Simulation summary

We ran vdW-DF3-opt1 on Zr5TaSi4 [P4/m] and found that its average DOS within approximately ±0.2 eV of the Fermi level is 0.629 states/eV per atom.

When V2GaC [P63/mmc] (-1.5% biaxial strain in the (0001) plane) is calculated with r²SCAN, the average DOS within approximately ±0.2 eV of the Fermi level is 0.559 states/eV per atom, the strain energy Es is 5.644 meV per atom and the mean in-plane stress σ∥ (positive = tensile) is -5.256 GPa.